Calculated properties

compound & case & functional & remark & result \\
\hline
cubic SiC (3C, F-43m) with 6.25% of the silicon atoms replaced by arsenic (3.0×10²¹ cm⁻³) & periodic charge-neutral doping, pristine r2SCAN lattice constants, SOC not included & TASK on r2SCAN geometries & the same calculation in HSE06 missed its lab check & computed doping-induced band gap change between the host-like band edges -0.051 eV \\
fully strained (unrelaxed in-plane) epitaxial Ni layer on Ru(0001) & - & rev-vdW-DF2 & the same calculation in r2SCAN+rVV10 missed its lab check on wetting; the program warned about an electronic state & energy released per atom on forming the first monolayer from free gas-phase atoms (positive if exothermic) 4.96 eV \\
Cl in place of one Si atom in the top plane of the Si-terminated C49-TiSi2(021) surface & axes a < c < b, Cl relaxes off the site & r2SCAN+rVV10 on rescaled rev-vdW-DF2 geometries & the same calculation in rev-vdW-DF2 missed its lab check on pure metals; the real surface would probably be partly covered by its own adatoms & reaction energy for substituting Cl for Si, consuming HCl(g) and yielding ½ H₂(g) and Si(s) -1.62 eV; impurity segregation energy, E(this site) − E(same site type 5.4 Å deep) -4.45 eV \\
the reaction CH3CHCH3* → CH3CCH3* + H* on Co/Si-terminated CoSi(100) & - & harmonic transition-state theory on RPBE//rev-vdW-DF2 & - & log10 of the rate constant of the forward reaction in s⁻¹ at 200 °C 8.0; log10 of the rate constant of the forward reaction in s⁻¹ at 300 °C 8.8; log10 of the rate constant of the forward reaction in s⁻¹ at 400 °C 9.5; log10 of the reverse rate coefficient in s⁻¹ per surface site at 300 °C, for unit coverages of the reacting species 12.4 \\